Computed values

lone Cu adatom on 1.5% biaxially compressed Al(111) by r2SCAN+rVV10 -> nearest-neighbour distance to Al at the saddle point for the most facile hop 2.32 angstrom, Δz from the clean surface's topmost atom, at the saddle point of the hop with the lowest activation energy 1.59 angstrom, magnitude of the adatom's Hirshfeld spin moment at the transition state of the lowest-barrier hop 0.00 Bohr magnetons